{"formula": "La3Ni2PtSn3", "sg": "P-62m", "xc": "r²SCAN", "quadrupole coupling size (Ni) [MHz]": 31.6, "highest NQR line (Ni) [MHz]": 15.8, "field gradient Vzz (Sn) [×10²¹ V/m²]": 9.35, "field gradient's asymmetry (Sn)": 0.54}
{"formula": "BaNdGaO4", "sg": "P212121", "xc": "r²SCAN", "quadrupole coupling size (Ga) [MHz]": 29.0, "highest NQR line (Ga) [MHz]": 15.7}
{"formula": "Y₈GeSe₄S₃", "sg": "R3̄m", "xc": "r²SCAN", "quadrupole coupling size (S) [MHz]": 1.42, "highest NQR line (S) [MHz]": 0.712}
{"formula": "TiVB₃", "sg": "Cmcm", "xc": "r²SCAN", "quadrupole coupling size (V) [MHz]": 3.04, "highest NQR line (V) [MHz]": 0.582}
{"formula": "Mg₂VBr₆", "sg": "C2/m", "xc": "r2SCAN+U+rVV10", "quadrupole coupling size (V) [MHz]": 0.233, "highest NQR line (V) [MHz]": 0.049}
{"formula": "SrCoIn₄", "sg": "Cmcm", "xc": "r²SCAN", "quadrupole coupling size (Co) [MHz]": 15.3, "highest NQR line (Co) [MHz]": 3.26}
{"formula": "BaInGaF6", "sg": "P3m1", "xc": "r²SCAN", "quadrupole coupling size (In) [MHz]": 24.1, "highest NQR line (In) [MHz]": 4.01, "field gradient Vzz (Ga) [×10²¹ V/m²]": 1.78, "field gradient's asymmetry (Ga)": 0.00, "quadrupole coupling size (Ga) [MHz]": 7.35, "highest NQR line (Ga) [MHz]": 3.68}
{"formula": "CuReF₆", "sg": "P1̄", "xc": "r²SCAN", "quadrupole coupling size (Re) [MHz]": 636, "highest NQR line (Re) [MHz]": 188}
{"formula": "ScRhPdGa", "sg": "I4̄m2", "xc": "r²SCAN", "quadrupole coupling size (Ga) [MHz]": 4.58, "highest NQR line (Ga) [MHz]": 2.29}
{"formula": "RbSrPuCl₆", "sg": "P3̄1c", "xc": "r2SCAN+U", "quadrupole coupling size (Sr) [MHz]": 16.5, "highest NQR line (Sr) [MHz]": 2.75, "field gradient Vzz (Cl) [×10²¹ V/m²]": 3.27, "field gradient's asymmetry (Cl)": 0.91, "quadrupole coupling size (Cl) [MHz]": 6.47, "highest NQR line (Cl) [MHz]": 3.65}
{"formula": "Sc2PdCuAl4", "sg": "Amm2", "xc": "r²SCAN", "quadrupole coupling size (Cu) [MHz]": 14.9, "highest NQR line (Cu) [MHz]": 7.55}
{"formula": "ordered Ta₂In₀.₅Al₀.₅C", "sg": "P6̄m2", "xc": "r²SCAN", "quadrupole coupling size (Al) [MHz]": 14.4, "highest NQR line (Al) [MHz]": 4.33, "field gradient Vzz (C) [×10²¹ V/m²]": 0.21, "field gradient's asymmetry (C)": 0.00}
{"formula": "LiBaLaS₃", "sg": "Pnma", "xc": "r2SCAN+rVV10", "quadrupole coupling size (Ba) [MHz]": 15.1, "highest NQR line (Ba) [MHz]": 7.53, "field gradient Vzz (La) [×10²¹ V/m²]": -2.99, "field gradient's asymmetry (La)": 0.02, "quadrupole coupling size (La) [MHz]": 14.9, "highest NQR line (La) [MHz]": 3.19}
{"formula": "ScNi5As", "sg": "P4/mmm", "xc": "r²SCAN", "quadrupole coupling size (As) [MHz]": 42.8, "highest NQR line (As) [MHz]": 21.4}
{"formula": "HfPdGa", "sg": "P6̄2m", "xc": "r²SCAN", "quadrupole coupling size (Ga) [MHz]": 13.3, "highest NQR line (Ga) [MHz]": 7.51}
{"formula": "Cu₃Zn", "sg": "P6₃/mmc", "xc": "r²SCAN", "quadrupole coupling size (Zn) [MHz]": 0.459, "highest NQR line (Zn) [MHz]": 0.138}